{"formula": "Mo₂TbSbO₉", "sg": "C2/c", "xc": "r2SCAN", "E_form [eV atom⁻¹]": -2.40}
{"formula": "HgAs₂", "sg": "P-3m1", "xc": "r²SCAN+rVV10", "E_form [eV atom⁻¹]": 0.04}
{"formula": "Zr₂LiN₃", "sg": "C2/m", "xc": "DD-r²SCANH with spin-orbit coupling", "computed band gap [eV]": 1.55}
{"formula": "Cu₂TlTe₂", "sg": "I4/mmm", "xc": "r2SCAN", "density ρ [g/cm³]": 7.76, "E_hull (compound itself excluded from the hull) [meV/atom]": -28, "electronic density of states at the Fermi level N(E_F) [per eV per atom]": 0.34}
{"formula": "Zr₃ScC₂", "sg": "P-3m1", "case": "O at infinite dilution", "xc": "r2SCAN", "ΔH_sol(O on C site) [eV]": -7.49, "solution energy of O on the C site at saturation [eV]": -0.91, "relaxation volume of O on the C site [Å^3]": -5.4}
{"formula": "Na16Li4H2(CH3)(CN2)8(NH2)", "sg": "P1", "xc": "r²SCAN+rVV10", "shear modulus [GPa]": 18, "modulus of elasticity [GPa]": 46}
{"formula": "V3Ni10Si", "sg": "C2/m", "xc": "r²SCANh", "computed band gap [eV]": 0.00}
{"formula": "TiCsO₂", "sg": "I-42d", "xc": "r²SCAN+U", "net magnetic moment μ [μB/atom]": 0.00}
{"formula": "LuCuZn2O4", "sg": "P-3m1", "xc": "r2SCAN", "net magnetic moment μ [μB/atom]": 0.00}
{"formula": "AuPdY₂", "sg": "Fm-3m", "xc": "r2SCAN", "volume [Å³/atom]": 22.2}
{"formula": "Ti₅SiSb₃", "sg": "P6₃/mcm", "xc": "r2SCAN", "K_0 [GPa]": 125}
{"formula": "SrBe2N2", "sg": "P4/mbm", "case": "neutral N vacancy", "xc": "r2SCAN", "vacancy-induced change in total magnetic moment [μB]": 0.00}